{"formula": "5 TiF4 (g) + 24 SiH2Cl2 (g) → Ti5Si3 (s) + 5 SiF4 (g) + 16 SiHCl3 (g) + 16 H2 (g)", "xc": "rev-vdW-DF2", "remark": "this method missed its lab check, putting depositions too far uphill", "reaction energy without zero-point or thermal corrections [eV]": -4.60, "Gibbs reaction energy at 200 °C, all gases at 1 bar each [eV]": -7.14, "Gibbs reaction energy at 300 °C, all gases at 1 bar each [eV]": -7.56, "Gibbs reaction energy at 400 °C, all gases at 1 bar each [eV]": -8.04}
{"formula": "reaction NiCp(NO)(g) + 5/2 H2(g) → Ni(s) + 5/2 C2H4(g) + NO(g)", "xc": "rev-vdW-DF2", "remark": "this method missed its lab check, putting depositions too far uphill", "reaction energy without zero-point or thermal corrections [eV]": 0.91, "Gibbs reaction energy at 200 °C, all gases at 1 bar each [eV]": 0.76, "Gibbs reaction energy at 300 °C, all gases at 1 bar each [eV]": 0.67, "Gibbs reaction energy at 400 °C, all gases at 1 bar each [eV]": 0.59}
{"formula": "reaction TiI4(g) + Si3H8(g) → TiSi2(s) + SiI4(g) + 4 H2(g)", "xc": "r²SCAN+rVV10//rev-vdW-DF2", "remark": "this method missed its lab check, putting depositions too far uphill", "reaction energy without zero-point or thermal corrections [eV]": -0.21, "Gibbs reaction energy at 200 °C, all gases at 1 bar each [eV]": -1.59, "Gibbs reaction energy at 300 °C, all gases at 1 bar each [eV]": -1.85, "Gibbs reaction energy at 400 °C, all gases at 1 bar each [eV]": -2.10}
{"formula": "the reaction Ru(PhEt)(chd)(g) + 5/2 (CH3)3CNH2(g) → Ru(s) + 43/4 C2H4(g) + 5/2 HCN(g)", "case": "PhEt: ethylbenzene, chd: 1,3-cyclohexadiene", "xc": "RPBE//rev-vdW-DF2", "remark": "this method missed its lab check, putting depositions too far uphill", "reaction energy without zero-point or thermal corrections [eV]": 8.89, "Gibbs reaction energy at 200 °C, all gases at 1 bar each [eV]": 0.01, "Gibbs reaction energy at 300 °C, all gases at 1 bar each [eV]": -1.63, "Gibbs reaction energy at 400 °C, all gases at 1 bar each [eV]": -3.25}
{"formula": "reaction Ru(C6H6)(chd)(g) + AlH(CH3)2(g) → RuAl(s) + 2 C6H6(g) + 1/2 H2(g) + 2 CH4(g)", "case": "chd: 1,3-cyclohexadiene", "xc": "r²SCAN+rVV10//rev-vdW-DF2", "remark": "this method missed its lab check, putting depositions too far uphill", "reaction energy without zero-point or thermal corrections [eV]": -4.24, "Gibbs reaction energy at 200 °C, all gases at 1 bar each [eV]": -5.56, "Gibbs reaction energy at 300 °C, all gases at 1 bar each [eV]": -5.82, "Gibbs reaction energy at 400 °C, all gases at 1 bar each [eV]": -6.08}
{"formula": "reaction Ir(EtCp)(chd)(g) + 1/12 CH3OH(g) → Ir(s) + 13/6 chd(g) + 1/12 CO(g)", "case": "chd: 1,3-cyclohexadiene", "xc": "RPBE//rev-vdW-DF2", "remark": "this method missed its lab check, putting depositions too far uphill", "reaction energy without zero-point or thermal corrections [eV]": -0.02, "Gibbs reaction energy at 200 °C, all gases at 1 bar each [eV]": -1.02, "Gibbs reaction energy at 300 °C, all gases at 1 bar each [eV]": -1.22, "Gibbs reaction energy at 400 °C, all gases at 1 bar each [eV]": -1.40}
{"formula": "the reaction MoCl5(g) + 5/2 CH3OH(g) → Mo(s) + 5/2 HCHO(g) + 5 HCl(g)", "xc": "RPBE//rev-vdW-DF2", "remark": "this method missed its lab check, putting depositions too far uphill", "reaction energy without zero-point or thermal corrections [eV]": 3.19, "Gibbs reaction energy at 200 °C, all gases at 1 bar each [eV]": 0.04, "Gibbs reaction energy at 300 °C, all gases at 1 bar each [eV]": -0.48, "Gibbs reaction energy at 400 °C, all gases at 1 bar each [eV]": -0.99}
{"formula": "reaction 3 Al(CH3CH(CH2)CH3)3(g) + Ni(EtCp)2(g) → NiAl3(s) + 2 cyclo[C(CHCH3)CHCHCHCH](g) + 9 CH3C(CH2)CH3(g) + 11/2 H2(g)", "xc": "r²SCAN+rVV10//rev-vdW-DF2", "remark": "this method missed its lab check, putting depositions too far uphill", "reaction energy without zero-point or thermal corrections [eV]": 7.45, "Gibbs reaction energy at 200 °C, all gases at 1 bar each [eV]": -2.85, "Gibbs reaction energy at 300 °C, all gases at 1 bar each [eV]": -4.66, "Gibbs reaction energy at 400 °C, all gases at 1 bar each [eV]": -6.48}
{"formula": "reaction Ti(CH3CH(CH3)O)4(g) + NH3(g) → TiN(s) + 3 CH3C(CH3)O(g) + CH3CH2CH3(g) + 3/2 H2(g) + H2O(g)", "xc": "rev-vdW-DF2", "remark": "this method missed its lab check, putting depositions too far uphill", "reaction energy without zero-point or thermal corrections [eV]": 2.72, "Gibbs reaction energy at 200 °C, all gases at 1 bar each [eV]": -1.17, "Gibbs reaction energy at 300 °C, all gases at 1 bar each [eV]": -1.86, "Gibbs reaction energy at 400 °C, all gases at 1 bar each [eV]": -2.53}
{"formula": "reaction 2 Co(iPr-amd)2(g) + 11 Al(CH3)3(g) + 19/2 H2(g) → Co2Al9(s) + 2 AlH2(iPr-amd)(g) + 6 CH3CHCH2(g) + 4 HCN(g) + 27 CH4(g)", "case": "iPr-amd: N,N'-diisopropylacetamidinate", "xc": "optB88-vdW//rev-vdW-DF2", "remark": "this method missed its lab check, putting depositions too far uphill", "reaction energy without zero-point or thermal corrections [eV]": -12.62, "Gibbs reaction energy at 200 °C, all gases at 1 bar each [eV]": -20.54, "Gibbs reaction energy at 300 °C, all gases at 1 bar each [eV]": -22.31, "Gibbs reaction energy at 400 °C, all gases at 1 bar each [eV]": -23.98}
{"formula": "reaction Rh(EtCp)(chd)(g) + 69/2 O3(g) → Rh(s) + 13 CO2(g) + 69/2 O2(g) + 17/2 H2O(g)", "case": "chd: 1,3-cyclohexadiene", "xc": "optB88-vdW//rev-vdW-DF2", "remark": "this method missed its lab check, putting depositions too far uphill", "reaction energy without zero-point or thermal corrections [eV]": -118.72, "Gibbs reaction energy at 200 °C, all gases at 1 bar each [eV]": -132.40, "Gibbs reaction energy at 300 °C, all gases at 1 bar each [eV]": -135.38, "Gibbs reaction energy at 400 °C, all gases at 1 bar each [eV]": -138.29}
{"formula": "reaction 2 Ni(iPr-amd)2(g) + 3/2 SiH3Cl(g) → Ni2Si(s) + 4 CH3CH(CH3)NC(CH3)NC(CH3)CH3(g) + 1/2 SiHCl3(g) + 4 H2(g)", "case": "iPr-amd: N,N'-diisopropylacetamidinate", "xc": "optB88-vdW//rev-vdW-DF2", "remark": "this method missed its lab check, putting depositions too far uphill", "reaction energy without zero-point or thermal corrections [eV]": 0.11, "Gibbs reaction energy at 200 °C, all gases at 1 bar each [eV]": -4.42, "Gibbs reaction energy at 300 °C, all gases at 1 bar each [eV]": -5.21, "Gibbs reaction energy at 400 °C, all gases at 1 bar each [eV]": -6.00}